First-principles data

According to r2SCAN+rVV10, Cu₃SbS₄ [#215] (ε_[111] = -1.2%, uniaxial) has an electronic density of states near the Fermi level (within about 0.2 eV) of 0.219 states/eV per atom.
According to rev-vdW-DF2, Ga₂Ag₃Ca [#65] (under biaxial strain of +2% in the (001) plane) has an electronic density of states near the Fermi level (within about 0.2 eV) of 0.369 states/eV per atom and a mean in-plane stress σ∥ (positive = tensile) of 2.175 GPa.
At the LDA level, GaMo₄C₂As [#187] shows an electronic density of states near the Fermi level (within about 0.2 eV) of 0.608 states/eV per atom.
At the rev-vdW-DF2 level, Ni₂SrBaSi₂ [#99] shows an electronic density of states near the Fermi level (within about 0.2 eV) of 0.676 states/eV per atom.
According to LDA, Mo4AuC2As [P-6m2] (on the lattice of Ta4AuC2As) has an electronic density of states near the Fermi level (within about 0.2 eV) of 0.664 states/eV per atom.
At the LAK level, Zn₂ZrHf [#99] shows an electronic density of states near the Fermi level (within about 0.2 eV) of 0.616 states/eV per atom and a mean Fermi speed of 3.661 10⁵ m/s.
At the PBEsol level, LaY₂Si₆ [#191] (with the lattice vectors of Ca₂LaSi₆) (remark: doubtful) shows an electronic density of states near the Fermi level (within about 0.2 eV) of 0.562 states/eV per atom.
At the r2SCAN level, SnTaZr₂ [#63] shows an electronic density of states near the Fermi level (within about 0.2 eV) of 0.765 states/eV per atom.
According to r2SCAN+SOC, ScTiB4 [Immm] has an electronic density of states near the Fermi level (within about 0.2 eV) of 0.216 states/eV per atom.
At the PBEsol level, Zr4CN2 [I-4m2] shows an electronic density of states near the Fermi level (within about 0.2 eV) of 0.611 states/eV per atom.
According to AM05, Al₄NAs₃ [#38] (remark: doubtful: the average over energy may be far from the value at the Fermi level itself, and can even change the other way) has an electronic density of states near the Fermi level (within about 0.2 eV) of 0.111 states/eV per atom.
At the WC level, rutile-type tungsten(IV) oxide (under biaxial strain of -1% in the (100) plane) shows an electronic density of states near the Fermi level (within about 0.2 eV) of 0.235 states/eV per atom, an E_strained − E_unstrained of 2.675 meV per atom and a mean in-plane stress σ∥ (positive = tensile) of -3.857 GPa.
According to mBEEF, Hf₂YN₃ [#164] (+2% axial strain along [0001] at fixed cross-section) has an electronic density of states near the Fermi level (within about 0.2 eV) of 0.247 states/eV per atom, an E_strained − E_unstrained of 6.283 meV per atom and a longitudinal stress in uniaxial tension (+) or compression (−) of 8.531 GPa.
At the HSE12 level, Ni₅SiP [#123] shows an electronic density of states near the Fermi level (within about 0.2 eV) of 0.308 states/eV per atom.
At the PBEsol+SOC level, AlAg₂La₂ [#71] (with the lattice vectors of Ca₂Ag₂Al) shows an electronic density of states near the Fermi level (within about 0.2 eV) of 1.015 states/eV per atom.
At the BLYP level, Pd₄TaMg₃ [#123] (with the lattice vectors of Mg₃HfPd₄) shows an electronic density of states near the Fermi level (within about 0.2 eV) of 0.643 states/eV per atom.
At the r2SCAN level, HfMo2VC4 [I4/mmm] (on the lattice of HfNb2VC4) shows an electronic density of states near the Fermi level (within about 0.2 eV) of 0.559 states/eV per atom.
At the PBEsol level, YVIr2Al [I-4m2] shows an electronic density of states near the Fermi level (within about 0.2 eV) of 1.115 states/eV per atom, an isotropic shear modulus μ (Hill approximation) of 26.53 GPa, a Young's modulus (Voigt–Reuss–Hill average) of 75.64 GPa, a second-order elastic constant C11 of 178.4 GPa, a second-order elastic constant C12 of 160.4 GPa and a second-order elastic constant C13 of 154.3 GPa.
According to r2SCAN, PdPtHf₄ [#123] (+2.4% axial strain along [001] at fixed cross-section) has an electronic density of states near the Fermi level (within about 0.2 eV) of 0.581 states/eV per atom and a longitudinal stress in uniaxial tension (+) or compression (−) of 3.857 GPa.
At the PBEsol level, Ti4Ta4CrMo [P-1] (-3.6% biaxial strain in the (001) plane, other dimensions held) shows an electronic density of states near the Fermi level (within about 0.2 eV) of 1.200 states/eV per atom, an E_strained − E_unstrained of 54.58 meV per atom and a mean in-plane stress σ∥ (positive = tensile) of -16.19 GPa.
According to OFR2, TiHf₃N₃ [#160] has an electronic density of states near the Fermi level (within about 0.2 eV) of 0.672 states/eV per atom.
According to PBEsol, AlRu₆Si [#123] has an electronic density of states near the Fermi level (within about 0.2 eV) of 1.602 states/eV per atom.
At the HSE06 level, Au₄Ag₄Ge [#139] (remark: doubtful) shows an electronic density of states near the Fermi level (within about 0.2 eV) of 0.215 states/eV per atom.
According to r2SCAN+rVV10, Pb₃Sn₂Si₃ [#35] (under biaxial strain of -1% in the (001) plane) has an electronic density of states near the Fermi level (within about 0.2 eV) of 0.136 states/eV per atom.